## CH2C(CH)OH adsorbed on Ru(0001)
rev-vdW-DF2 results
remark: this method missed its lab check
ΔEf (vs. CH4(g), H2O(g), H2(g)): 2.42 eV